Simulation summary

AM05 predicts that SnPtGe (space group No. 216) has a density of states within about 0.2 eV of the Fermi level of 0.382 states/eV per atom, a mean Fermi velocity of 8.228 10⁵ m/s, a shear modulus (Hill average) of 17.67 GPa, a Young's modulus (Hill average) of 50.46 GPa, an elastic constant C11 of 151.1 GPa and an elastic constant C12 of 99.32 GPa.